We ran DFT-PBEsol on AlGa3P2Sb2 (R3m, no. 160) and found that its lowest optical phonon frequency at Γ (imaginary shown as negative) is 38.81 cm⁻¹. When NiMgP (P-6m2, no. 187) is calculated with TM, the formation energy from the elements is -0.52 eV atom⁻¹. We ran DFT-PBEsol on CuNi4Zr (F-43m, no. 216) and found that its theoretical energy gap is 0.00 eV. When NaKRbP (P63mc, no. 186) is calculated with DFT-HSE06, the theoretical energy gap is 0.87 eV. When SrLa2TiO6 (C2/m) is calculated with r2SCAN0, the theoretical smallest valence-to-conduction band gap at the same k-point is 5.965 eV. When CaWO4 (I41/a) (+1.5% uniaxial strain along [001]) is calculated with DD-RSH-CAM, the theoretical smallest valence-to-conduction band gap at the same k-point is 7.527 eV. We ran DFT-HSE06 on Ga2NP (R3m, no. 160) and found that its volume per atom is 15.6 Å³/atom. We ran DFT-PBEsol on Ga2CS (P-4m2, no. 115) and found that its direction-averaged n(0) is 2.870. We ran DFT-HSE06 on Be4CdZn3S8 (P3m1) and found that its theoretical energy gap is 3.29 eV. When Mg3Rb2SiAs4 (C222, no. 21) is calculated with DFT-PBEsol, the direction-averaged hole mass mh (harmonic mean) is 0.774 m_0, the GH is 15.73 GPa, the Hill-averaged Young's modulus is 38.93 GPa, the VRH Poisson's ratio is 0.237, the isotropic aggregate VP is 3.564 km s⁻¹ and the speed of sound (shear waves, polycrystal) is 2.092 km s⁻¹. We ran N12-SX on InTeI (P-1) and found that its theoretical energy gap is 1.61 eV. We ran MACE-MPA-0 (machine-learned potential) on Ir2LiGe2 (I4/mmm, no. 139) and found that its volume per atom is 17.4 Å³/atom. When Mg2YLu2In (P3m1) is calculated with DFT-HSE06, the B0 is 52 GPa. We ran DFT-r2SCAN on ordered K0.5Na1.5O (P-4m2, no. 115) and found that its theoretical smallest valence-to-conduction band gap at the same k-point is 2.546 eV. When InLiHf2 (P4/mmm, no. 123) is calculated with DFT-HSE06, the B0 is 90 GPa. We ran DFT-r2SCAN on HfTiZr2N4 (I4/mmm, no. 139) and found that its formation energy from the elements is -1.95 eV atom⁻¹.